Computed values

amorphous SiO2 with 4.1 OH per nm², band of the bend of OH bonded to Si (the lower in wavenumber of 2 such; 2 modes per cell) at the reacting site after the step O-H* + SiMe3(OMe) → O-SiMe2(OMe)* + CH4, 1.5 nm² cell
functional: DFT-PBEsol
remark: not checked against measurements; one small patch, and a learned potential made the glass; the product may have lower forms; rough, from few k-points
infrared intensity per cell, sum of the two in-plane polarizations: 21 km/mol